Compound & System & Method & Result \\
\hline
second intermediate in the aqueous cleavage of the Ge-Si bond of Ge(OSiH3)(SiH3)2-SiH3 (a cluster model of SiGe under its native oxide) by OH⁻ & 3 further explicit waters, etchant at 1 mol/L, associative path; at this point: with the bond broken and a new group on the center & ωB97M-V/SMD//B3LYP-D4 & central Ge atomic charge (IAO) 0.81 e; IAO-derived partial atomic charge on the Si being displaced -0.27 e \\
GeH(OH)$_2$-SiH$_3$ cluster model of SiGe at the third transition state of germanium–silicon bond scission by OH⁻ in water & 3 further explicit waters, etchant at 1 mol/L, associative path; at this point: H transfer & ωB97M-V/SMD//B3LYP-D4 & central Ge atomic charge (IAO) 1.46 e; IAO-derived partial atomic charge on the Si being displaced -0.03 e \\
intermediate in the aqueous cleavage of the Ge-Ge bond of GeH2(GeH3)-GeH3 (a cluster model of germanium) by HO2⁻ (keeping its O-O bond) & 3 further explicit waters, etchant at 1 mol/L, direct path with no adduct; at this point: with the bond broken and a new group on the center & ωB97M-V/SMD//B3LYP-D4 & central Ge atomic charge (IAO) 0.68 e; IAO-derived partial atomic charge on the Ge being displaced -0.37 e; WBI of the newly formed Ge–O bond 0.66 \\
INT2 for Ge–Si bond cleavage in GeH(SiH$_3$)(OH)-SiH$_3$ (SiGe cluster model) by aqueous OH⁻ & 3 further explicit waters, etchant at 1 mol/L, associative path; at this point: with the bond broken and a new group on the center & ωB97M-V/SMD//B3LYP-D4 & central Ge atomic charge (IAO) 0.99 e; IAO-derived partial atomic charge on the Si being displaced -0.28 e \\
second intermediate in the aqueous cleavage of the Ge-H bond of GeH(GeH3)2-H (a cluster model of germanium) by OH⁻ & 2 further explicit waters, etchant at 1 mol/L, associative path; at this point: with the bond broken and a new group on the center & ωB97M-V/SMD//B3LYP-D4 & central Ge atomic charge (IAO) 0.57 e; IAO-derived partial atomic charge on the H being displaced -0.62 e; WBI of the newly formed Ge–O bond 0.75 \\
the second transition state in the aqueous cleavage of the Ge-H bond of GeH(GeH3)2-H (a cluster model of germanium) by OH⁻ with N(CH3)4⁺ & 3 further explicit waters, etchant at 1 mol/L, its parts already together, direct path with no adduct; at this point: H transfer & ωB97M-V/SMD//B3LYP-D4 & central Ge atomic charge (IAO) 0.55 e; IAO-derived partial atomic charge on the H being displaced -0.47 e \\
intermediate in the aqueous cleavage of the Ge-Si bond of Ge(SiH3)(OH)2-SiH3 (a cluster model of SiGe) by two HF & 3 further explicit waters, etchant at 1 mol/L, its parts already together, direct path with no adduct; at this point: with the bond broken and a new group on the center & ωB97M-V/SMD//B3LYP-D4 & central Ge atomic charge (IAO) 1.38 e; IAO-derived partial atomic charge on the Si being displaced -0.24 e; WBI of the newly formed Ge–F bond 0.61 \\
second transition state in the aqueous cleavage of the Ge-Si bond of GeH-Si at a corner of a ten-atom cage cut from silicon and capped with H, as on a (111) face, with Si elsewhere (a cluster model of SiGe) by OH⁻ & 3 further explicit waters, etchant at 1 mol/L, direct path with no adduct; at this point: H transfer & ωB97M-V/SMD//B3LYP-D4 & central Ge atomic charge (IAO) 0.50 e; IAO-derived partial atomic charge on the Si being displaced -0.02 e \\
the second intermediate in the aqueous cleavage of the Ge-Si bond of Ge(SiH3)(OH)2-SiH3 (a cluster model of SiGe) by F⁻ & 1 further explicit water, etchant at 1 mol/L, associative path; at this point: with the bond broken and a new group on the center & ωB97M-V/SMD//B3LYP-D4 & central Ge atomic charge (IAO) 1.35 e; IAO-derived partial atomic charge on the Si being displaced -0.28 e; WBI of the newly formed Ge–F bond 0.57 \\
second intermediate in the aqueous cleavage of the Ge-Ge bond of Ge(OGeH3)3-GeH3 (a cluster model of germanium under its native oxide) by water & 3 further explicit waters, in pure water, associative path; at this point: with the bond broken and a new group on the center & ωB97M-V/SMD//B3LYP-D4 & central Ge atomic charge (IAO) 1.74 e; IAO-derived partial atomic charge on the Ge being displaced -0.37 e \\
sixth transition state in the aqueous oxidation of the Ge-Si bond of Ge(OH)2F-SiH3 (a cluster model of SiGe) by HO2⁻ & 3 further explicit waters, etchant at 1 mol/L, multistep oxidation; at this point: Ge-O forms, O-O breaks and H transfer & ωB97M-V/SMD//B3LYP-D4 & central Ge atomic charge (IAO) 0.98 e; IAO-derived partial atomic charge on the Si being displaced 1.03 e; Ge-O Wiberg bond order (forming bond) 0.33 \\
second intermediate in the aqueous cleavage of the Ge-Ge bond of Ge(GeH3)(OH)2-GeH3 (a cluster model of germanium) by H3PO4 & 3 further explicit waters, etchant at 1 mol/L, associative path; at this point: with the bond broken and a new group on the center & ωB97M-V/SMD//B3LYP-D4 & central Ge atomic charge (IAO) 1.35 e; IAO-derived partial atomic charge on the Ge being displaced -0.31 e \\
third transition state in the aqueous cleavage of the Ge-Ge bond of Ge(GeH3)F2-GeH3 (a cluster model of germanium) by HF2⁻ & 3 further explicit waters, etchant at 1 mol/L, associative path; at this point: 2 H transfers & ωB97M-V/SMD//B3LYP-D4 & central Ge atomic charge (IAO) 1.49 e; IAO-derived partial atomic charge on the Ge being displaced -0.29 e \\
the second transition state in the aqueous cleavage of the Ge-Si bond of GeH3-SiH3 (a cluster model of SiGe) by OH⁻ & 3 further explicit waters, etchant at 1 mol/L, direct path with no adduct; at this point: H transfer & ωB97M-V/SMD//B3LYP-D4 & central Ge atomic charge (IAO) 0.79 e; IAO-derived partial atomic charge on the Si being displaced 0.01 e \\
the second transition state in the aqueous cleavage of the Ge-Si bond of GeH(OH)2-SiH3 (a cluster model of SiGe) by HF2⁻ & 3 further explicit waters, etchant at 1 mol/L, direct path with no adduct; at this point: 3 H transfers & ωB97M-V/SMD//B3LYP-D4 & central Ge atomic charge (IAO) 1.52 e; IAO-derived partial atomic charge on the Si being displaced -0.06 e \\
intermediate for Ge-Si bond breaking in wet etching of SiGe by aqueous HF$_2$⁻ (cluster model Ge(SiH$_3$)(OH)$_2$-SiH$_3$) & 4 further explicit waters, etchant at 1 mol/L, direct path with no adduct; at this point: with the bond broken and a new group on the center & ωB97M-V/SMD//B3LYP-D4 & central Ge atomic charge (IAO) 1.37 e; IAO-derived partial atomic charge on the Si being displaced -0.28 e; WBI of the newly formed Ge–F bond 0.61 \\